formula & space group & case & functional & result \\
\hline
Au8CuSn2 & Immm & neutral C interstitial, 33-atom cell & rev-vdW-DF2 & N(E) within ~0.4 eV of E$_F$ 0.311 states/eV per atom \\
Cu$_3$AsS$_3$Se & Cm & silver atom occupying a copper lattice site (AgCu) (site 1 of 2), 1 out of 12 & DFT-PBEsol & N(E) within ~0.4 eV of E$_F$ 0.302 states/eV per atom \\
SnRu$_6$Hf$_5$ & Immm & - & DFT (r2SCAN) & N(E) within ~0.4 eV of E$_F$ 0.150 states/eV per atom \\
CaZrMn4Si4 & P4/mmm & - & r²SCAN+rVV10 & N(E) within ~0.4 eV of E$_F$ 0.462 states/eV per atom; spin polarization P close to the Fermi level -30.32 %; largest single-site spin moment (m$_{max}$) 2.460 μB \\
W2TiMoTe8 & P3m1 & Cr substituting for W (site 1 of 2), 1 in 6 & rVV10 & N(E) within ~0.4 eV of E$_F$ 0.324 states/eV per atom; spin polarization P close to the Fermi level -5.09 %; net magnetic moment of the simulation cell (spin only) 0.102 μB; largest single-site spin moment (m$_{max}$) 1.101 μB \\
post-perovskite calcium iridate & - & - & optB88-vdW & N(E) within ~0.4 eV of E$_F$ 0.529 states/eV per atom \\
TiV5Sb2 & P-4m2 & neutral Ti-on-V antisite (site 1 of 2), 32-atom cell & DFT (LDA) & N(E) within ~0.4 eV of E$_F$ 1.185 states/eV per atom \\
AlRu$_4$Sc$_2$Mg & P4/mmm & - & r²SCAN+D3(BJ)-ATM & N(E) within ~0.4 eV of E$_F$ 0.923 states/eV per atom \\
GaAu$_4$La$_2$Si$_3$ & P$\bar{4}$m2 & neutral gold-site vacancy (VAu) (site 3 of 3), 30-site supercell & optB86b-vdW & N(E) within ~0.4 eV of E$_F$ 0.411 states/eV per atom \\
SnAl$_3$Ga$_2$Ba$_5$ & P$\bar{6}$m2 & copper atom occupying a gallium lattice site (CuGa), 1 out of 6 & hybrid DFT (HSE06) & N(E) within ~0.4 eV of E$_F$ 0.302 states/eV per atom \\
Co$_3$Fe$_2$Pt$_4$Mn & P2/m & - & rev-vdW-DF2 & N(E) within ~0.4 eV of E$_F$ 1.257 states/eV per atom; spin polarization P close to the Fermi level -35.01 %; largest single-site spin moment (m$_{max}$) 3.149 μB \\
ordered Sr$_{0.75}$Ca$_{0.25}$Al$_2$ & P3m1 & lanthanum atom occupying a strontium lattice site (LaSr) (next to 12 Al and 4 Sr), 1 out of 9 & r²SCAN+rVV10 & N(E) within ~0.4 eV of E$_F$ 0.457 states/eV per atom \\
WZr$_2$Si$_2$ & P4/mbm & neutral zirconium-site vacancy (VZr), 30-site supercell & r²SCAN+SOC & N(E) within ~0.4 eV of E$_F$ 0.409 states/eV per atom \\
ZnRh$_2$Hf & Fm$\bar{3}$m & neutral zinc-site vacancy (VZn), 32-site supercell & r²SCAN+SOC & N(E) within ~0.4 eV of E$_F$ 0.229 states/eV per atom \\
Ga$_2$AgAu$_2$Sc & P$\bar{3}$m1 & zirconium atom occupying a scandium lattice site (ZrSc), 1 out of 6 & DFT-PBEsol & N(E) within ~0.4 eV of E$_F$ 0.448 states/eV per atom \\
Rb$_2$MoBr$_5$I & I4mm & - & PBEsol+SOC & N(E) within ~0.4 eV of E$_F$ 0.411 states/eV per atom; largest single-site spin moment (m$_{max}$) 1.661 μB; maximum on-site orbital magnetic moment (absolute value) 0.134 μB \\
RhY$_3$Ge$_3$ & P$\bar{1}$ & - & hybrid DFT (HSE06) & N(E) within ~0.4 eV of E$_F$ 0.413 states/eV per atom \\
HfNi2ZnAl4 & I4/mmm & neutral Hf-on-Zn antisite, 32-atom cell & DFT (r2SCAN) & N(E) within ~0.4 eV of E$_F$ 0.395 states/eV per atom \\
MgLa2 & I4/mmm & Sr substituting for La, 1 in 18 & DFT (r2SCAN) & N(E) within ~0.4 eV of E$_F$ 1.171 states/eV per atom \\
MoTa$_2$Si$_2$C$_5$ & P3m1 & aluminum atom occupying a silicon lattice site (AlSi) (site 1 of 2), 1 out of 8 & hybrid DFT (HSE06) & N(E) within ~0.4 eV of E$_F$ 0.312 states/eV per atom \\
Sn$_5$Te$_6$ & C2/m & - & DFT (r2SCAN) & N(E) within ~0.4 eV of E$_F$ 0.469 states/eV per atom \\
Ni$_5$ZrAs & P4/mmm & - & HSE12 & N(E) within ~0.4 eV of E$_F$ 0.283 states/eV per atom \\
Ir$_3$NbSi$_2$ & P4/mmm & - & DFT (r2SCAN) & N(E) within ~0.4 eV of E$_F$ 0.530 states/eV per atom \\
AgAuPd$_2$Sc$_4$ & R$\bar{3}$m & neutral palladium antisite on the gold site (PdAu), 32-site supercell & DFT (r2SCAN) & N(E) within ~0.4 eV of E$_F$ 0.716 states/eV per atom \\